Simulation summary

## gas-phase dissociation SiCl2(NCMe) → SiCl2 + MeCN, NCMe: acetonitrile
PBE0-D3(BJ)//ωB97X-D3(BJ) results
remark: not checked against measurements
BDE at 0 K: 0.51 eV

## gas-phase bond fission of GaCl2(PH3) yielding GaCl(PH3) + Cl
B2GP-PLYP-D3(BJ)//ωB97X-D3(BJ) results
remark: not checked against measurements
BDE at 0 K: 2.33 eV

## the gas-phase dissociation AsBr3 → AsBr2 + Br
r2SCAN-D4//ωB97X-D3(BJ) results
remark: not checked against measurements
BDE at 0 K: 2.59 eV

## gas-phase dissociation Ir(acac)(chd) → Ir(chd) + acac, acac: acetylacetonato, chd: 1,3-cyclohexadiene
r2SCAN-D4//ωB97X-D3(BJ) results
remark: not checked against measurements
BDE at 0 K: 5.16 eV

## Co(CO)(PH3) + NO dissociation channel of the isolated Co(CO)(NO)(PH3) molecule
B2GP-PLYP-D3(BJ)//ωB97X-D3(BJ) results
remark: not checked against measurements; the double hybrid and the other functionals disagree; spin-contaminated
BDE at 0 K: 0.77 eV

## gas-phase bond fission of InHFCl yielding InHF + Cl
ωB97M-V//ωB97X-D3(BJ) results
remark: not checked against measurements
BDE at 0 K: 3.93 eV

## TaCl5 + CO dissociation channel of the isolated TaCl5(CO) molecule
PBE0-D3(BJ)//ωB97X-D3(BJ) results
remark: not checked against measurements
BDE at 0 K: 0.46 eV

## gas-phase dissociation MoF5(SMe) → MoF4(SMe) + F
B2GP-PLYP-D3(BJ)//ωB97X-D3(BJ) results
remark: not checked against measurements
BDE at 0 K: 3.22 eV

## TaF5 + CO dissociation channel of the isolated TaF5(CO) molecule
r2SCAN-D4//ωB97X-D3(BJ) results
remark: not checked against measurements
BDE at 0 K: 0.41 eV

## gas-phase dissociation TaEtCl → TaEt + Cl
r2SCAN-D4//ωB97X-D3(BJ) results
remark: not checked against measurements; a ground state's spin is unsure
BDE at 0 K: 5.47 eV

## gas-phase bond fission of CF3CHFCF3 yielding CF3CHCF3 + F, parent molecule: 1,1,1,2,3,3,3-heptafluoropropane
PBE0-D3(BJ)//ωB97X-D3(BJ) results
remark: not checked against measurements
BDE at 0 K: 4.49 eV

## gas-phase bond fission of PH2 yielding PH + H
B2GP-PLYP-D3(BJ)//ωB97X-D3(BJ) results
remark: not checked against measurements
BDE at 0 K: 3.19 eV

## the gas-phase dissociation Sn(NMe2) → Sn + NMe2
r2SCAN-D4//ωB97X-D3(BJ) results
remark: not checked against measurements; an atom's spin-orbit lowering may be too small
BDE at 0 K: 2.44 eV

## FeI + CO dissociation channel of the isolated FeI(CO) molecule
ωB97M-V//ωB97X-D3(BJ) results
remark: not checked against measurements; a ground state's spin is unsure
BDE at 0 K: 1.70 eV

## gas-phase dissociation Ru(CO)3(CNMe) → Ru(CO)2(CNMe) + CO, CNMe: methyl isocyanide
PBE0-D3(BJ)//ωB97X-D3(BJ) results
remark: not checked against measurements
BDE at 0 K: 1.91 eV

## TaCl5 + PH3 dissociation channel of the isolated TaCl5(PH3) molecule
PBE0-D3(BJ)//ωB97X-D3(BJ) results
remark: not checked against measurements
BDE at 0 K: 0.69 eV